DFT results

## gaseous SiCl3N(CH3)2, 10 Pa in 100 Pa of N2
unimolecular rate theory on CCSD(T)//PBE0-D3(BJ) results
remark: the same calculation in ωB97M-V missed its lab check on main-group rates
lg(k$_{upper}$ / s⁻¹) at 100 °C, one-step unimolecular decomposition, sum over channels: -31.5
lg(k$_{upper}$ / s⁻¹) at 200 °C, one-step unimolecular decomposition, sum over channels: -20.8
lg(k$_{upper}$ / s⁻¹) at 300 °C, one-step unimolecular decomposition, sum over channels: -13.7
lg(k$_{upper}$ / s⁻¹) at 400 °C, one-step unimolecular decomposition, sum over channels: -8.8
minimum possible temperature for the overall single-step unimolecular decomposition rate to reach 0.01 s⁻¹: 610 °C

## OH-covered monoclinic HfO$_2$($\bar{1}$11) (2.3 terminal OH nm⁻², 2.3 bridging OH nm⁻²), band of the bend of OH bonded to two Hf (the lower in wavenumber of 2 such; 2 modes per cell) at the reacting site before the step O-H* + SiMe3(NMe2) → O-SiMe3* + HNMe2, 1.3 nm² cell
r2SCAN+rVV10 results
remark: such values missed their lab check in r2SCAN+rVV10
lower end of the band's harmonic frequency range: 923 1/cm
maximum harmonic wavenumber among the band's modes: 943 1/cm

## the reaction CH3O* → CH3* + O* on Si-terminated IrSi(011) (axes b < a < c)
RPBE//rev-vdW-DF2 results
remark: not checked against measurements
reaction energy relative to isolated adsorbed species, without coadsorbate interactions: 0.18 eV

## a-SiO$_2$ with a surface Si-CH$_3$ concentration of 4.1 × 10¹⁴ cm⁻², etch step (*O)2Si(CH3)2 + HF(g) + NH3(g) → (*O)2SiF(CH3) + CH4(g) + NH3(g) (HF replacing CH3, with NH3 as the proton's relay), at the Si that starts bonded to O at 1.64, O at 1.65, C at 1.84 and C at 1.85 Å, whose 1.84 Å bond breaks, 1.45 nm² cell
rev-vdW-DF2//r2SCAN+rVV10 results
remark: not checked against measurements; a better way to the gas may need less; may include the release of crowding strain; one patch of a glass that a learned potential made; one site of one small amorphous model
E$_{des}$ (both gaseous products together): 0.39 eV